Simulation summary

Within r2SCAN, an O atom (bonded to 1 In, 1 Ga and 1 Zn; 3.23 Å from the defect) at an O vacancy holding one H (charge -1; as H on metal; the missing O was bonded to 3 In and 1 Ga; nearest metals Ga at 2.0 Å, In at 2.2 Å, In at 2.3 Å, In at 2.7 Å and In at 3.0 Å) in InGaZnO4 (amorphous, low density, 5.53 g/cm³) (remark: not checked against measurements; a learned potential made the glass; metals trap two of the electrons, and in HSE06 such forms are almost never as stable as charge +1; without the cell's charged background, about 0.2 eV higher per unit of positive charge; with the core hole its sign may differ) is found to have an initial-state O 1s core-level binding energy shift relative to the O average in the defect-free film of -0.41 eV and a change in the atom's initial-state O 1s binding energy on introducing the defect of 0.02 eV.